First-principles data

[DFT-HSE06] MoCo4Al5 (space group P4/mmm), ε_biax = -2.4% in the (001) plane (remark: doubtful): energy relative to the unstrained cell = 11.53 meV/atom
[DFT-PBEsol] GeSi2O6 (space group C222), ε_biax = +1.6% in the (001) plane: energy relative to the unstrained cell = 2.451 meV/atom, mean in-plane stress, positive in tension = 1.766 GPa